Calculated properties

TiHfGe2Si2 (No. 5) was studied in DFT-LDA, where its density of states within about 0.2 eV of the Fermi energy equals 0.343 states/eV per atom. Ga2NP (P-6m2) was studied in PBE+D3(BJ), where its cell volume per atom equals 19.6 Å³/atom. YSc5N6 (No. 164) was studied in DFT-LDA, where its density of states within about 0.4 eV of the Fermi energy equals 0.048 states/eV per atom. In2O3 (No. 148) was studied in r2SCAN meta-GGA, where its length of lattice vector a equals 5.562 Å, its lattice parameter c equals 15.15 Å, its ρ equals 6.814 g cm⁻³, its average nearest-neighbour interatomic distance equals 2.124 Å, its shortest center-to-vertex distance in the O coordination polyhedron equals 2.109 Å and its largest O–ligand distance in the first coordination shell equals 2.342 Å. In experiments on In2O3 (D5_3, Ia-3), the density is 7.179 g/cm³. Within MACE-MPA-0 (machine-learned potential), HfTi3Si4 (No. 47) (-2.25% strain along [001], no Poisson relaxation) is found to have an energy relative to the unstrained structure of 6.055 meV atom⁻¹ and a uniaxial tensile stress (negative in compression) of -5.842 GPa. ScMg3 (Pm-3m) was studied in AM05, where its Poisson's ratio (Voigt–Reuss–Hill average) equals 0.332. CaZn3O4 (Amm2) was studied in DFT (PBEsol), where its theoretical lowest direct bandgap equals 1.191 eV. Within DFT (PBE), CsGeI2Br (No. 47) ([100] axis strained uniaxially by -1%) (remark: doubtful) is found to have an average electron effective mass of 0.21 m₀.